Simulation summary

- ZrMnGe in I4/mmm, uniaxially strained by +2.25% along [001]: LDA volume per atom 15 Å³ per atom
- LiZrPt2 in P4/mmm: MACE-MPA-0 (machine-learned potential) volume per atom 16 Å³ per atom